First-principles data

bare zinc-blende ZnS(110), surface Zn atom (bonded to 3 S, and to Cl of the adsorbate; 0.3 Å below the adsorbate-free surface's top heavy atom) beside intact adsorbed SiMe3Cl, surface coverage 0.82 nm⁻² | PBEsol ΔSCF on r2SCAN+rVV10 geometries (remark: its lab check passed, but had no case like this; its calibration, in a metal, may not carry over) | Zn 2p3/2 core-level binding energy (CLBE, from the surface's pre-adsorption vacuum level, aligned to one measured peak) 1027.26 eV
pristine wurtzite ZnO(10-10), surface Zn atom (bonded to 3 O, and to F of the adsorbate; 0.1 Å above the adsorbate-free surface's top heavy atom; Zn-O 1.93 to 2.06 Å, Zn-adsorbate F 1.86 Å; one of 2 alike) beside reacted NF3 (split into FN (on O) and 2 × F (on Zn)), surface coverage 0.75 nm⁻² | PBEsol ΔSCF on r2SCAN+rVV10 geometries (remark: its lab check passed, but had no case like this; its calibration, in a metal, may not carry over; other products may be lower) | Zn 2p3/2 core-level binding energy (CLBE, from the surface's pre-adsorption vacuum level, aligned to one measured peak) 1026.23 eV